PdNi3Se2 (Pmma) by r²SCAN -> ρ 8.58 g/cm^3, energy relative to the most stable decomposition products 208 meV per atom, E_coh per atom 3.90 eV per atom, DOS(EF) 0.76 per eV per atom
Li4GaAl3O8 (P1) by r²SCAN -> ρ 3.11 g/cm^3, energy relative to the most stable decomposition products 6 meV per atom, E_coh per atom 5.44 eV per atom
Zr3Sc7Cs3S15 (Cm) by r²SCAN -> ρ 3.55 g/cm^3, energy relative to the most stable decomposition products 29 meV per atom, E_coh per atom 5.31 eV per atom
Nb3Ge5As (C2) by r²SCAN+rVV10 -> ρ 8.22 g/cm^3, energy relative to the most stable decomposition products 58 meV per atom, E_coh per atom 5.22 eV per atom, DOS(EF) 0.30 per eV per atom
IrBi2 (Pa-3) by r²SCAN -> ρ 13.58 g/cm^3, energy relative to the most stable decomposition products 113 meV per atom, E_coh per atom 3.84 eV per atom, DOS(EF) 0.92 per eV per atom
NiB144O23 (P3m1) by r²SCAN -> ρ 2.67 g/cm^3, energy relative to the most stable decomposition products 8 meV per atom, E_coh per atom 6.40 eV per atom
CuMnCrO4 (Imma) by r²SCAN+U -> ρ 5.40 g/cm^3, DOS(EF) 0.09 per eV per atom
Zr6GeSi (P-4) by r²SCAN -> ρ 6.42 g/cm^3, energy relative to the most stable decomposition products 35 meV per atom, E_coh per atom 5.91 eV per atom, DOS(EF) 1.05 per eV per atom
AlLaSrGeO6 (R3) by r²SCAN -> ρ 6.40 g/cm^3, energy relative to the most stable decomposition products 30 meV per atom, E_coh per atom 6.07 eV per atom
GeNb4Se8 (R3m) by r²SCAN+rVV10 -> ρ 6.19 g/cm^3, energy relative to the most stable decomposition products 18 meV per atom, E_coh per atom 4.97 eV per atom, DOS(EF) 0.32 per eV per atom
Sc2B3C (Cmcm) by r²SCAN -> ρ 3.59 g/cm^3, energy relative to the most stable decomposition products 77 meV per atom, E_coh per atom 6.44 eV per atom, DOS(EF) 0.20 per eV per atom
GaAl2Se3 (C2/c) by r²SCAN+D4 -> ρ 3.99 g/cm^3, energy relative to the most stable decomposition products 42 meV per atom
MnScB4 (Cmmm) by r²SCAN -> ρ 4.51 g/cm^3, energy relative to the most stable decomposition products -24 meV per atom, E_coh per atom 6.02 eV per atom, DOS(EF) 0.25 per eV per atom
HfGaSc2Se6 (C2/m) by r²SCAN+rVV10 -> ρ 5.15 g/cm^3, energy relative to the most stable decomposition products 90 meV per atom, E_coh per atom 4.93 eV per atom
TiTlB (Cmcm) by r²SCAN -> ρ 8.98 g/cm^3, E_coh per atom 4.71 eV per atom, DOS(EF) 0.496 per eV per atom
SnGe15Si8 (P-42m) by r²SCAN -> ρ 4.46 g/cm^3, energy relative to the most stable decomposition products 25 meV per atom, E_coh per atom 4.09 eV per atom